Computed values

formula, space group, method, effective longitudinal optical phonon frequency [meV]
ScSnTaO6, P4_2nm, r2SCAN, 83
monoclinic NiP2, C2/c, r2SCAN, 36
CuAlS2, P-4m2, r2SCAN, 51
Ag2BeSiTe4, I-4, r²SCAN+rVV10 and r²SCAN, 27
Cs2SiAs2, Ibam, r²SCAN+rVV10 and r²SCAN, 16
PdO2, Pnnm, r2SCAN, 62
CuInGeS4, I-4, r2SCAN, 32
Mg2Cd3Se5, I-4m2, r²SCAN+rVV10 and r²SCAN, 29